| formula | space group | case | theory | remark | result |
|---|---|---|---|---|---|
| Ge diffusion along the Σ7 (321)[-111] symmetric tilt grain boundary in fcc Al | - | - | RPBE | the same calculation in r2SCAN missed its lab check | diffusion barrier of the Ge_AlV_Al pair along [-111] 0.45 eV; diffusion barrier of the Ge_AlV_Al pair along [1-45] 0.45 eV; Ge interstitial/interstitialcy migration energy, [-111] direction 0.75 eV; Ge interstitial/interstitialcy migration energy, [1-45] direction 0.75 eV |
| 4H-carborundum | P63mc | Mg substitutional on Si (Mg(Si)), 4H polytype, charge 0, spin 1, on the quasi-cubic site of Si, about Cs symmetry, nucleus: C with 4 Si at 1.88 to 1.90 Å, 5.47 Å from the atom with the most spin, mean of 2 alike | HSE06 | - | smallest-magnitude principal component of the carbon-13 HFC tensor 0.01 MHz; ¹³C hyperfine principal value A2 (intermediate in magnitude) -0.28 MHz; principal ¹³C hyperfine coupling constant of largest magnitude 13.4 MHz; core contribution to A_iso(¹³C) -5.23 MHz |